Calculated properties

r2SCAN meta-GGA gives a Zn atom (bonded to 4 O at 1.89 to 2.12 Å) in melt-quenched amorphous InGaZnO₄ (quench rate 3 K/ps) (defect-free, quenched sample 4) (remark: such values missed their lab check; a learned potential made the glass; the sign means little, as η is near 1) a quadrupole coupling C_Q of ⁶⁷Zn of 31.4 MHz and a field-gradient asymmetry η of 0.94.